DFT results

Sc5Al2Si (scandium aluminum silicide) (space group Cmcm, #63) by PBE → enthalpy of formation -0.5 eV atom⁻¹
Sr2LaI7 (strontium lanthanum iodide) (space group P21/m, #11) by r2SCAN+rVV10 → magnetic moment 0.0 Bohr magnetons per atom
Yb-Y-Mg-Al compound Yb3YMg3Al (space group R-3m, #166) by r2SCAN → calculated density 5.46 g/cc, cohesive energy per atom 2.54 eV atom⁻¹, electronic DOS g(E_F) 0.836 per eV per atom
CsCuF4 (cesium copper fluoride) (space group I4/mcm, #140) by r2SCAN+rVV10 → volume 19 Å³ per atom